Zr6AlGa2N3 (C2/m, No. 12) by optB86b-vdW → density of states within about 0.4 eV of the Fermi level 0.378 states/eV per atom
Ti4O (Pm-3m) by mBEEF → density of states within about 0.4 eV of the Fermi level 0.796 states/eV per atom
Fe2Al (I4/mcm, No. 140) by r²SCAN (remark: without LO-TO splitting) → top optical phonon 545 cm⁻¹
BaSrAg2P2 (P-3m1, No. 164), -3.6% biaxial strain in (0001), no Poisson relaxation by PET-MAD-S 1.6 (machine-learned potential) → energy relative to the unstrained cell 34.75 meV/atom, mean in-plane stress, positive in tension -6.805 GPa
PtPdNi4 (F-43m, No. 216) by WC (remark: doubtful) → net moment 0.50 μB per atom
ScV3Ru4 (P4/mmm, No. 123) by HSEsol → density of states within about 0.2 eV of the Fermi level 0.645 states/eV per atom
Al3As2Sb (P3m1, No. 156) by LDA → mean electron mass 0.32 electron masses
Ba2Mg2SeS3 (Pmm2, No. 25), uniaxial [001] strain of +1% by PBEsol → static permittivity 14.1
TiV2MoN4 (P3m1, No. 156) by vdW-DF-cx → calculated band gap 0.00 eV
fluorite-type nickel disilicide, +2% biaxial strain in (001), no Poisson relaxation by r²SCAN → mean distance to the nearest neighbour 2.362 Å, shortest distance from Ni to its first shell of neighbours 2.362 Å, longest distance from Ni to its first shell of neighbours 2.362 Å
NbRhSn half-Heusler by r²SCAN → Poisson's ratio (Hill average) 0.318, longitudinal speed of sound in a polycrystal 5.449 km/s, transverse speed of sound in a polycrystal 2.814 km/s, elastic Debye temperature 348.1 K
CsCa2TaO5 (Immm, No. 71) by PBEsol → volume 14.8 Å³ per atom
Sr2PdH4 (I4/mmm), on the lattice of Ca2PdH4 by r²SCAN → calculated band gap 1.26 eV
TaNbN (P-3m1) by LAK → calculated band gap 0.00 eV
zircon-type yttrium orthoarsenate (I4_1/amd, No. 141) by evGW0@r²SCAN → calculated band gap 7.17 eV
Sr5MgS6 (C2/m) by r²SCAN → mean distance from S to its 6 nearest neighbours 2.963 Å
YCo2P2 (I4/mmm, No. 139) by PBEsol → net moment 0.24 μB per atom
Sr2YS3 (P-3m1, No. 164) by OFR2 → calculated band gap 0.00 eV
ScSnTe (P4/nmm, No. 129), +1% biaxial strain in (001), no Poisson relaxation by r²SCAN → lowest optical phonon at the zone centre (negative if imaginary) 40.04 cm⁻¹
Sr2CdO3 (P-3m1, No. 164) by HSE06+BSE → refractive index at 589 nm with excitons 2.218
CsKTiF6 (P312, No. 149) by r²SCAN → calculated smallest direct gap 5.580 eV
Pt5Pb (Cmmm) by HSE06 → volume 16.4 Å³ per atom
ScRhZn3Cd (R3m) by SCAN → calculated band gap 0.36 eV
NaAuHPS4 (P1, No. 1) by HSE06 (remark: doubtful: the cell and its end members may not have kept one structure) → energy of mixing from Au2HPS4 and Na2HPS4 in the P1 structure 0.303 meV/atom